{"compound": "scission of surface-bound Al(CH2CHCH2)I2 into surface-bound AlI2 and CH2CHCH2 on the Al/Co termination of CoAl(110)", "method": "harmonic transition-state theory on RPBE//rev-vdW-DF2", "remark": "only an estimate, as no saddle converged", "log10 of the reaction probability per incident gas molecule at 300 °C": 0.0}
{"compound": "tetragonal P42/nmc HfO2 with Er substituting 6.25% of the cation sites and charge-compensating vacancies on 1.56% of the O sites", "system": "0 GPa, Hf30Er2O63 quasirandom supercell, single configuration", "method": "HSE", "remark": "not checked against measurements; the tetragonal cell is distorted, and is tetragonal only on average", "shortest cell edge in the pseudocubic setting [Å]": 5.080, "intermediate pseudocubic lattice parameter [Å]": 5.100, "longest cell edge in the pseudocubic setting [Å]": 5.179}
{"compound": "Ba-alloyed SrTiO3 perovskite with 1 Ba on the Sr sublattice per 4 formula units", "system": "(111) film at 0% biaxial strain, space group Pm, pseudocubic axes a ≤ b ≤ c, single domain at 0 K and fixed strain", "method": "LDA", "remark": "the same calculation in r2SCAN+rVV10 missed its lab check; a very soft mode makes the permittivity uncertain normal to the film; for one orientation of the dopants; the cell is polar, so this may be a frozen ferroelectric's response; its symmetry isn't settled; omits the quantum motion that keeps real SrTiO3 non-polar", "Tr(ε_static)/3": 443, "static ε_r perpendicular to the film surface": 493, "static relative permittivity along the a axis": 600, "b-axis static dielectric constant": 362, "static ε_r along c": 362}
{"compound": "amorphous In-Ga mixed oxide with a molar In-to-Ga ratio of 1:1", "system": "O atom (bonded to 3 Ga at 1.82 to 1.93 Å), quenched, defect-free, sample ID 1", "method": "r²SCAN", "remark": "such values missed their lab check; a learned potential made the glass", "C_Q(¹⁷O) [MHz]": 5.25, "asymmetry parameter η of the electric field gradient tensor": 0.46}
{"compound": "gas-phase reaction SiCl3Br → SiCl3 + Br", "method": "ωB97M(2)//PBE0-D3(BJ)", "DH_298 (bond dissociation enthalpy) [kJ mol⁻¹]": 385.8}
{"compound": "the gas-phase protolysis NbF5 + N2H4 → Nb(NH2NH)F4 + HF", "method": "ωB97M-V//ωB97X-D3(BJ)", "remark": "this method missed its lab check on activation energies; the saddle lies below the separated products", "singlet TS enthalpy relative to isolated reactants (T = 298 K) [kJ mol⁻¹]": 11.4}
{"compound": "Al(CH3) overlayer on NiAl(110) with both Al and Ni exposed", "system": "supercell area of 0.94 nm²", "method": "optB88-vdW//rev-vdW-DF2", "remark": "not checked against measurements", "average formation energy per adsorbate with respect to solid Al, CH4 gas and H2 gas, 7.5 adsorbates/nm² [eV]": -0.40, "average formation energy per adsorbate with respect to solid Al, CH4 gas and H2 gas, 8.5 adsorbates/nm² [eV]": -0.34, "average formation energy per adsorbate with respect to solid Al, CH4 gas and H2 gas, 9.6 adsorbates/nm² [eV]": -0.09}
{"compound": "HCOOH adsorption on hydroxylated hexagonal La2O3(0001), OH coverage 10.0 nm⁻²", "system": "adsorbed as the whole molecule, 0.83 per square nanometre", "method": "HSE06-D3//r²SCAN+rVV10", "remark": "not checked against measurements; one of several forms of this termination; the surface is metastable, as it has a lower form; at best metastable, as a reacted form is lower in r2SCAN+rVV10; a bond of the surface opens", "adsorption energy, defined as E(adsorbate/surface) − E(surface) − E(free adsorbate) [eV]": -0.68}